Bi1 Na6 O8 Sb1 (P2)
functional: HSE06@PBE
calculated smallest direct gap: 2.922 eV

Hf1 N2 Nb2 W1 (P4mm)
functional: PET-OMat-S (machine-learned potential)
remark: without LO-TO splitting
highest zone-center phonon: 649 cm-1

Co1 Hf1 Ni1 Y1 (Pmc2₁)
functional: PBEsol
volume: 17.0 Å³/atom

Ta3Ir3Ge2Si (P-6)
functional: MACE-MPA-0 (machine-learned potential)
lowest optical phonon at the zone centre (negative if imaginary): 47.27 cm⁻¹